Calculated properties

* rhombohedral ScWCu2C (space group R-3m): r2SCAN meta-GGA average volume per atom 13 A^3/atom
* YVCo3 (space group Fm-3m): r2SCAN meta-GGA (remark: the magnetic order is undecided) net magnetic moment μ 0.3 μB/atom
* Cd2AlAsS2 (space group Imm2): r²SCAN+rVV10 density 4.51 g/cm^3, decomposition energy (negative if stable) -10 meV per atom, cohesive energy (E_coh) 3.36 eV atom⁻¹
* tetragonal LiGaS2 (lithium thiogallate) (space group I-42d), (110) face: r2SCAN meta-GGA surface energy σ 0.6 J/m^2